crystal	case	theory	remark	log10 of the uptake rate on hydroxylated Si over that on SiOCH (150 °C)
Si(100)-(2×1), with one OH and one H on each dimer, and every OH on the same side of the row versus methylated amorphous SiO2 (a model of SiOCH), with 2.8 Si-CH3 and 1.4 OH per nm²	initial uptake of tricarbonyl(2,3-dimethylbutadiene)ruthenium with no inhibitor, p_precursor = 10 Pa	transition-state theory on r2SCAN+rVV10 (no better than guessing on published processes)	this method missed its lab check on sticking probabilities; first steps on ideal surfaces, not a film's selectivity; one patch of a glass that a learned potential made; the slab may have a lower form; this approach missed its lab check on selectivity; uptake on SiOCH may be too low	-1.8